* a free-standing (010) film of 6 cation layers cut from polar orthorhombic (Pca21) ZrO2, polar axis c, at +3% biaxial strain, bare: HSE06 on r²SCAN+rVV10 geometries (remark: not checked against measurements; it may have no barrier to the lower form; only metastable; the k-mesh can miss a band edge) electron affinity from the bulk CBM, averaged over both surfaces 3.26 eV